Simulation summary

With r²SCAN, we obtain for SnLaSbO6 (P312, no. 149) a maximum squared thickness-shear coupling factor of 0.2 %, a highest e_31,f under substrate clamping of 0.19 C/m² and a max. energy harvesting FoM of 0.3 GPa.
Calculations on Zn2Na2Si2O7 (Ama2, no. 40) with r²SCAN yield a maximum squared thickness-shear coupling factor of 8.6 %, a highest e_31,f under substrate clamping of 0.71 C/m² and a max. energy harvesting FoM of 7.6 GPa.